First-principles data

| Crystal | System | Method | Remark | ⁶⁹Ga isotropic hyperfine coupling [MHz] | Axial hyperfine coupling constant b of ⁶⁹Ga (with A∥ = a + 2b) [MHz] |
|---|---|---|---|---|---|
| wurtzite GaN | arsenic-on-nitrogen substitution neighboring a manganese-on-gallium substitution, charge 0, spin 2, about C3v symmetry, nucleus: Ga with 4 N at 1.94 to 2.01 Å, 4.55 Å from the atom with the most spin | PBEsol on HSE06 geometries | the isotropic part lacks core polarization | 3.67 | 0.22 |